Computed values

Calculations on a cluster of 5 Fe atoms on the clean β-Si$_{3}$N$_{4}$(0001) surface (lowest total energy among the structures sampled, no cluster-surface reaction) with r2SCAN+rVV10 (remark: this method missed its lab check; the surface is metastable, as it has a lower form) yield a −E$_{form}$ per atom of the adsorbed cluster, relative to isolated adatoms (positive = stable) of -0.42 eV, an E/atom above the bulk metal of 0.47 eV, a cluster binding energy per atom with respect to atoms in vacuum (> 0 if bound) of 4.41 eV and an E_3 + E_2 − E$_{N}$ (adsorbed clusters, N the total number of atoms) of -1.11 eV.
With DFT (PBEsol), we obtain for Rh_3/(2×1)-O/W(110) (θ_O = 0.5 ML, O at 3-fold hollow sites) (energetically lowest form found, including reactive binding to the surface) (remark: the same calculation in r2SCAN+rVV10 missed its lab check; it reacts with the surface, and a lower structure may well be missing) a −E$_{form}$ per atom of the adsorbed cluster, relative to isolated adatoms (positive = stable) of 0.27 eV.
With rev-vdW-DF2, we obtain for Fe_3 cluster supported on a WS$_{2}$ monolayer (lowest total energy among the structures sampled, no cluster-surface reaction) (remark: the same calculation in r2SCAN+rVV10 missed its lab check; rests on an intact structure that is metastable against reacting with the surface; the flat form isn't level) a −E$_{form}$ per atom of the adsorbed cluster, relative to isolated adatoms (positive = stable) of 0.61 eV, a dissociation energy for loss of one atom as an isolated adatom of 1.25 eV, an E/atom above the bulk metal of 2.47 eV and a cluster binding energy per atom with respect to atoms in vacuum (> 0 if bound) of 2.57 eV.
Calculations on Re_4 on 2D hexagonal BN (monolayer) (lowest total energy among the structures sampled, no cluster-surface reaction) with DFT (PBEsol) (remark: the same calculation in r2SCAN+rVV10 missed its lab check; the flat form isn't level) yield a −E$_{form}$ per atom of the adsorbed cluster, relative to isolated adatoms (positive = stable) of 4.08 eV, a dissociation energy for loss of one atom as an isolated adatom of 5.83 eV, an E/atom above the bulk metal of 4.61 eV, a cluster binding energy per atom with respect to atoms in vacuum (> 0 if bound) of 4.18 eV and an E_2 + E_2 − E$_{N}$ (adsorbed clusters, N the total number of atoms) of 5.15 eV.
Calculations on a cluster of 6 Zn atoms on the bare InP(110) surface (lowest total energy among the structures sampled, no cluster-surface reaction) with DFT (PBEsol) (remark: the same calculation in r2SCAN+rVV10 missed its lab check; the intact adatom is only metastable) yield a −E$_{form}$ per atom of the adsorbed cluster, relative to isolated adatoms (positive = stable) of 0.09 eV and a dissociation energy for loss of one atom as an isolated adatom of 0.24 eV.
Calculations on Sb_3 cluster supported on a MoSe$_{2}$ monolayer (lowest total energy among the structures sampled, no cluster-surface reaction) with r2SCAN+rVV10 (remark: this method missed its lab check; a much lower form may have been missed) yield a −E$_{form}$ per atom of the adsorbed cluster, relative to isolated adatoms (positive = stable) of 1.68 eV, a dissociation energy for loss of one atom as an isolated adatom of 2.39 eV and a cluster binding energy per atom with respect to atoms in vacuum (> 0 if bound) of 1.95 eV.
Calculations on Co 6-atom cluster on α-cristobalite SiO$_{2}$(101) with 4.9 Cl per square nanometre (lowest total energy among the structures sampled, no cluster-surface reaction) with r2SCAN+rVV10 (remark: this method missed its lab check; an atom lies within the surface; includes the cost of raising sunken adatoms to the surface; rests on an intact structure that is metastable against reacting with the surface) yield a −E$_{form}$ per atom of the adsorbed cluster, relative to isolated adatoms (positive = stable) of 1.79 eV and a dissociation energy for loss of one atom as an isolated adatom of 3.03 eV.
Calculations on a 4-atom Re cluster on bare GaN(10-10) (lowest form found, unreacted with the surface) with HSE06+D3(BJ)//r2SCAN+rVV10 (remark: the same calculation in r2SCAN+rVV10 missed its lab check; rests on an intact structure that is metastable against reacting with the surface) yield a −E$_{form}$ per atom of the adsorbed cluster, relative to isolated adatoms (positive = stable) of 1.70 eV and an E_2 + E_2 − E$_{N}$ (adsorbed clusters, N the total number of atoms) of 1.78 eV.
With r2SCAN+rVV10, we obtain for a supported 4-atom Ag cluster on hydroxylated m-HfO$_{2}$($\bar{1}$11) bearing 2.3 terminal and 2.3 bridging OH groups per square nanometre (lowest total energy among the structures sampled, no cluster-surface reaction) (remark: this method missed its lab check) a −E$_{form}$ per atom of the adsorbed cluster, relative to isolated adatoms (positive = stable) of 1.07 eV, a dissociation energy for loss of one atom as an isolated adatom of 1.63 eV, an E/atom above the bulk metal of 1.23 eV, a cluster binding energy per atom with respect to atoms in vacuum (> 0 if bound) of 1.94 eV and an E_2 + E_2 − E$_{N}$ (adsorbed clusters, N the total number of atoms) of 0.61 eV.
With RPBE, we obtain for a cluster of 4 In atoms on the bare RuO$_{2}$(110) surface (lowest total energy among the structures sampled, no cluster-surface reaction) (remark: the same calculation in r2SCAN+rVV10 missed its lab check; the slab's magnetism may be an artefact) a −E$_{form}$ per atom of the adsorbed cluster, relative to isolated adatoms (positive = stable) of -0.34 eV and a cluster binding energy per atom with respect to atoms in vacuum (> 0 if bound) of 2.24 eV.
With r2SCAN+rVV10, we obtain for Ru_3 cluster supported on a MoTe$_{2}$ monolayer (lowest total energy among the structures sampled, no cluster-surface reaction) (remark: this method missed its lab check; an atom lies within the surface; includes the cost of raising sunken adatoms to the surface; rests on an intact structure that is metastable against reacting with the surface) a −E$_{form}$ per atom of the adsorbed cluster, relative to isolated adatoms (positive = stable) of -0.74 eV and a dissociation energy for loss of one atom as an isolated adatom of 0.19 eV.
Calculations on a 1T-HfS$_{2}$-monolayer-supported Al3 cluster (lowest total energy among the structures sampled, no cluster-surface reaction) with rev-vdW-DF2 (remark: the same calculation in r2SCAN+rVV10 missed its lab check; a cluster fell apart in this method; the heaped form may be barely stable, or a saddle; the flat form isn't level) yield a −E$_{form}$ per atom of the adsorbed cluster, relative to isolated adatoms (positive = stable) of -0.09 eV, an E/atom above the bulk metal of 0.90 eV and a cluster binding energy per atom with respect to atoms in vacuum (> 0 if bound) of 2.45 eV.